Computed values

Compound  Symmetry  System  Functional  Remark  Result
Hf4S3Se5  -  sheet  GGA-PBE  doubtful  electron effective mass 0.37 m_e
Zn4SnSiO8  I-4  neutral Zn vacancy, 28-atom cell  HSE06 hybrid DFT  -  theoretical widest gap near the Fermi level 2.410 eV; theoretical gap between filled and empty levels 0.423 eV; net spin moment of the cell 2 μB; largest spin moment on one atom 0.657 μB
WMoC  I4̄m2  -  GGA-PBE  without LO-TO splitting  highest zone-center phonon 742 cm-1
Al₅InP₄As₂  Cm  -  PBE+D3(BJ)  -  theoretical band gap 1.12 eV
As₄SeS₅  Cm  -  PBE+D3(BJ)  -  mean distance from Se to its 3 nearest neighbours 2.585 Å; mean distance from S to its 3 nearest neighbours 2.513 Å
ZnCr2S4  I41/amd  P substituting for S, 1 in 16  GGA-PBE  -  lattice constant a 7.096 Å; lattice constant c 9.996 Å; mean distance from the doped site to its 4 nearest neighbours 2.367 Å; change in volume per atom -0.399 %
SnMgTiTe₄  -  neutral Sn-on-Mg antisite in a sheet, 28-atom supercell, elemental reference states  GGA-PBE  -  formation energy 0.61 eV
HfZr₂GeO₈  Pm  Ga incorporated on the Zr sublattice (site 1 of 2), substitution level 1/4  GGA-PBE  -  net spin moment of the cell 1 μB; largest spin moment on one atom 0.307 μB
Pt₂GeSi  -  film, in (100) orientation,, thickness ≈ 7 Å, indexed as {110} in the underlying tetragonal cell, Zr substituted for the outermost Ge  GGA-PBEsol  -  mean distance to the nearest neighbour 2.474 Å; height between the outermost atoms 6.132 Å; distance from a replaced site to the nearest atom of the rest of the film 2.531 Å
SnSb₂S₂Te₂  R3m  -  optB88-vdW  -  formation energy -0.30 eV/atom
alpha-quartz silicon dioxide  P3₂21  -  GGA-PBEsol  doubtful  hole mass (harmonic mean over directions) 3.308 m_e
SnGeSeTe (112̄0)  R3m  film thickness 14.9 Å  vdW-DF-C09  doubtful: it includes the strain energy of another functional's geometry  surface energy 0.56 J/m2